First-principles data

[r2SCAN+rVV10] GaGeSe₃ [No. 162]: shear modulus = 17.4 GPa, Young's modulus = 44.9 GPa, Poisson ratio = 0.29, density = 5.30 g/cm³, hydrostatic bulk modulus = 27.0 GPa, universal anisotropy index = 7.2
[r²SCAN] ScMgNiIr [No. 216]: magnetisation = 0.032 T, spin polarisation at Fermi level = 21 %
[r²SCAN] Y3Ru2Zn3 [Cmcm]: mean Bader charge (Y) = 1.58 e, mean Bader charge (Ru) = -1.46 e, mean Bader charge (Zn) = -0.60 e
[r²SCAN] Sc₅RuIn₄ [No. 123]: electrons per atom (filled shells, In 5p) = 2.4, band centre from the Fermi level (filled shells, In 5p) = -2.57 eV
[r²SCAN] K₃MnCr₂S₆ [No. 12]: mean electron mass = 1.60 electron masses
[HSE06] K₃Ce₂InS₆ [No. 12]: computed least direct gap = 2.55 eV
[r2SCAN+rVV10] C₅H₉NO₂ [No. 19]: electron mass (along a) = 3.1 m_e, electron mass (along b) = 3.9 m_e, electron mass (along c) = 44 m_e
[r2SCAN+rVV10] NaInPaCl₆ [No. 163]: net moment = 0.11 μB per atom
[r²SCAN] Rb₂Ag(SCN)₃ [No. 14]: electron density of states mass = 0.97 m_e, effective density of conduction states at 300 K = 2.4e+19 per cm³, distance to the next conduction band = 0.09 eV, hole mass = 3.8 m_e, hole density of states mass = 3.9 m_e, effective density of valence states at 300 K = 1.9e+20 per cm³
[r2SCAN+rVV10] C₁₇H₁₁LaO₁₁ [No. 2]: bulk over shear modulus = 1.85, longitudinal sound speed = 4.09 km/s, transverse sound speed = 2.29 km/s, mean sound speed = 2.55 km/s, Debye temperature = 354 K, minimum lattice thermal conductivity = 1.0 W/(m K)
[r²SCAN] ScTaAl2 [P4/mmm]: mean Bader basin volume (Sc) = 12.8 Å³, mean Bader basin volume (Ta) = 20.5 Å³, mean Bader basin volume (Al) = 18.9 Å³
[r²SCAN] TmCoC [No. 131]: shear modulus = 70.9 GPa, Young's modulus = 183 GPa, Poisson ratio = 0.29, density = 9.13 g/cm³, hydrostatic bulk modulus = 142 GPa, universal anisotropy index = 1.4
[r2SCAN+rVV10 shifted to the HSE06 gap] K₇O₂Cl₃ [No. 139]: refractive index at long wavelengths = 1.57, electronic permittivity = 2.47, refractive index at 589 nm = 1.62, birefringence at long wavelengths = 0.016, birefringence at 589 nm = 0.010, onset of direct absorption at 1 per μm = 2.36 eV
[r²SCAN] Ca₂MgIr₄Sn₃ [No. 115]: bulk modulus = 115 GPa
[r²SCAN] Ti₈PdSi₂Sb₄ [No. 121] (remark: metallic, and in good metals electrons carry most of the heat): bulk over shear modulus = 1.94, longitudinal sound speed = 5.54 km/s, transverse sound speed = 3.06 km/s, mean sound speed = 3.41 km/s, Debye temperature = 390 K, minimum lattice thermal conductivity = 0.96 W/(m K)
[r²SCAN] YScMgCo [No. 99]: permittivity at 633 nm (ε1) = 1.4, permittivity at 633 nm (ε2) = 16